DFT results

| compound | space group | system | method | remark | result |
|---|---|---|---|---|---|
| Ge2SSe | - | In(Ge) (next to 2 S and 1 Se) in a sheet, 1 in 16 | LDA | doubtful | total spin moment per cell 0.193 μB; highest spin magnetic moment among all atomic sites 0.029 μB |
| WMoSeTe3 | P3m1 | As(Te) (site 2 of 3), 1 in 12 | LDA | doubtful | total spin moment per cell 0.000 μB; highest spin magnetic moment among all atomic sites 0.000 μB |
| BaSrTi2O6 | P4mm | N substituting for O (site 4 of 4), 16.7% N | TPSS | - | total spin moment per cell 1 μB; highest spin magnetic moment among all atomic sites 0.573 μB |
| Cs4Cl3Br | Pmmm | Te substituting for Br, 1 in 4 | LDA | - | total spin moment per cell 1.001 μB |